Computed values

HSE06 on r²SCAN geometries run on amorphous InGaZnO4 (cooled at 270 K/ps), Ga atom (bonded to 4 O at 1.81 to 1.90 Å), defect-free, quenched sample 8 (remark: such values missed their lab check; a learned potential made the glass) finished: NQCC C_Q for Ga-71 = -12.6 MHz
DFT-r2SCAN run on a-In-Ga-O (cation ratio In:Ga = 3:1), In atom (bonded to 5 O and 1 H; to 6 O without the defect; 2.20 Å from the defect) at an O vacancy holding two H (charge +2; as one H on metal and a hydroxyl; the missing O was bonded to 1 In and 2 Ga; nearest metals Ga at 1.7 Å, Ga at 2.2 Å, In at 2.4 Å, In at 3.2 Å and Ga at 3.4 Å) (remark: not checked against measurements; a learned potential made the glass; includes a lasting rearrangement of the glass; without the cell's charged background, about 0.2 eV higher per unit of positive charge; with the core hole its sign may differ) finished: initial-state contribution to the In 1s binding energy shift from the average over In atoms in the defect-free film = -0.15 eV, ΔEB(In 1s, initial state) with respect to the same site in the defect-free cell = 0.38 eV
r²SCAN+rVV10 run on otherwise Cl-covered Si(001)-2×1, reaction SiH3Cl(g) → SiH3* + Cl* (dissociative adsorption) at the two atoms of one dimer (bare Si and bare Si), 2.36 nm² cell finished: length of the new Si-Si bond in the product = 2.36 Å, d_Cl–Si (newly formed bond, final state) = 2.06 Å
ωB97X-D3(BJ) run on gaseous IrH3, name: iridium trihydride finished: distance from the iridium centre to a ligand hydrogen atom = 1.534 Å, angle between two Ir–H bonds = 90 deg
r²SCAN on HSE06 geometries run on 4H-CSi [P6_3mc], vacancy on the silicon sublattice, 4H polytype, charge -2, spin 1, on the quasi-cubic site of Si, about Cs symmetry, nucleus: C with 4 Si at 1.88 to 1.89 Å, 3.13 Å from the atom with the most spin (remark: not fully relaxed) finished: Voronoi spin population of the atom = 0.039 electrons
LAK on r²SCAN geometries run on a-In-Zn-O (cation ratio In:Zn = 1:5), O atom (bonded to 5 Zn; to 1 In and 3 Zn without the defect; 3.52 Å from the defect) at interstitial H (charge +1; as a hydroxyl; nearest metals Zn at 2.4 Å, Zn at 2.4 Å, Zn at 2.4 Å, Zn at 2.5 Å and Zn at 2.5 Å) (remark: such values missed their lab check; a learned potential made the glass) finished: ¹⁷O quadrupole coupling C_Q (eQV_zz/h) = -1.52 MHz
rev-vdW-DF2 with spin-orbit coupling run on MoSe2 (4 layers, AbA/BaB/AcA/CaC polytype), bottom-up stacking notation, uppercase anions (remark: not checked against measurements) finished: calculated band gap = 0.91 eV
DFT-r2SCAN run on rhombohedral titanium aluminum carbide (Ti5Al2C3) [R-3m], DFT-r2SCAN optimised crystal structure finished: average Fermi velocity = 4.64 ×10⁵ m/s
DFT-r2SCAN run on amorphous form of Ta40W35Si25, non-spin-polarized, neighbour cutoff = sum of covalent radii + 0.45 Å (remark: a learned potential made the glass) finished: mean bond length between neighboring silicon atoms = 2.51 Å, average Si-Ta interatomic distance between neighbors = 2.73 Å, mean bond length between neighboring tantalum atoms = 3.17 Å, average Si-W interatomic distance between neighbors = 2.65 Å, average Ta-W interatomic distance between neighbors = 3.04 Å, mean bond length between neighboring tungsten atoms = 2.90 Å
ωB97M-V//ωB97X-D3(BJ) run on the gas-phase dissociative electron attachment e⁻ + Ni(EtCp)2 → Ni(EtCp)⁻ + EtCp (remark: not checked against measurements; a ground state's spin is unsure) finished: 0 K thermochemical limit for the reaction = 2.87 eV
LAK run on ZrNi4P2 [P42/mnm], r2SCAN structure finished: average Fermi velocity = 2.71 ×10⁵ m/s
RPBE run on the fcc Cu(111) / 6.8 O atoms per nm² / hcp Ru(0001) junction, listed from the bottom up, matched at 13:12 surface cells, strained by up to 1.4%, each crystal's close-packed rows turned from the last one's by 16° (remark: the same calculation in r2SCAN missed its lab check; an idealized interface; the parted faces rebuild; a lower structure may exist) finished: lowest work of separation over all cuts = 0.96 J/m2